First-principles data

Compound  Method  Result
ZnSnSb₂(100) [I-42d]/AlGaAs₂(001) [P-4m2] [zincblende (100)] stack  r2SCAN+rVV10 with HSE06 band edges  valence-band offset (ZnSnSb₂ minus AlGaAs₂) 1.07 eV; conduction-band offset (ZnSnSb₂ minus AlGaAs₂) -0.31 eV
Fddd Sc2Se3(001) on Ia-3 La2O3(110)  r2SCAN+rVV10 with HSE06 band edges  valence-band offset (Sc₂Se₃ minus La₂O₃) 1.53 eV; conduction-band offset (Sc₂Se₃ minus La₂O₃) -2.13 eV
ZrO₂(110) [Pca2₁]/MgTiO₃(10-14) [R-3] stack  r2SCAN+rVV10 with HSE06 band edges  valence-band offset (ZrO₂ minus MgTiO₃) 0.08 eV; conduction-band offset (ZrO₂ minus MgTiO₃) 0.31 eV
Rb₂CaH₄(001) [I4/mmm]/Cu₂CdSnTe₄(001) [I-42m] stack  r2SCAN+rVV10 with HSE06 band edges  valence-band offset (Rb₂CaH₄ minus Cu₂CdSnTe₄) -1.82 eV; conduction-band offset (Rb₂CaH₄ minus Cu₂CdSnTe₄) 2.09 eV